Simulation summary

Rb5GdO4 in Pmmn, interstitial O by DFT-r2SCAN => binding energy of one added O atom 0.68 eV, volume that one added O atom takes up 3.8 Å³, change of the cell's net moment with one O atom added 0.00 μB